Computed values

Crystal	Symmetry	Theory	net magnetization [μ_B/atom]
lithium copper silicide Li2CuSi2	I4_1/amd	r2SCAN meta-GGA	0.00